First-principles data

[r²SCAN] rhombohedral C3Ge2Ti4 (01-18) (space group No. 166): γ_surf = 1.6 J/m2
[r²SCAN] triclinic As2Cs24Sn7Te23 (0 1 -1) (space group No. 1) (remark: perhaps lowered by a distortion): γ_surf = 0.2 J/m2
[r²SCAN] hexagonal Hf2TiW3 (11-22) (space group No. 194): γ_surf = 2.6 J/m2
[r²SCAN] orthorhombic Au6Ba5 (1 1 1) (space group No. 65): γ_surf = 0.5 J/m2
[r²SCAN] orthorhombic ordered LiMg0.5Cd0.5TeBr (1 2 0) (space group No. 26): γ_surf = 0.2 J/m2
[r²SCAN] orthorhombic GeSiTi (0 2 1) (space group No. 63): γ_surf = 1.1 J/m2
[r²SCAN] Al2AsS (space group P-3m1), (0001) surface: γ_surf = 0.0 J/m2
[r²SCAN] KLiSiAs2 (space group Fddd), (013) surface: γ_surf = 0.3 J/m2